Formula; Space group; Theory; Result
Co1 Eu1 O7 P2; P-1; r2SCAN+U; "average spin moment ms per Eu site including the moments it induces 6.99 μ_B; average spin moment ms per Co site including the moments it induces 2.99 μ_B"
thallium cobalt trichloride (TlCoCl3); P6_3/mmc; r2SCAN+U; average spin moment ms per Co site including the moments it induces 3 μ_B
TaCoAs; Pnma; DFT-r2SCAN; average spin moment ms per Co site including the moments it induces 0.79 μ_B
CsGdTe2; R-3m; r2SCAN+rVV10; average spin moment ms per Gd site including the moments it induces 7 μ_B
Li2FeF6; P42/mnm; r2SCAN+U; average spin moment ms per Fe site including the moments it induces 4 μ_B
Ba1 Mn1 Te4 Y1; P2_1/m; DFT-r2SCAN; average spin moment ms per Mn site including the moments it induces 4.84 μ_B
NiSeO3; Pnma; r2SCAN+U; average spin moment ms per Ni site including the moments it induces 2 μ_B
Cr1 Mn2 O6; P-31m; DFT-r2SCAN; "average spin moment ms per Mn site including the moments it induces 2.85 μ_B; average spin moment ms per Cr site including the moments it induces 1.87 μ_B"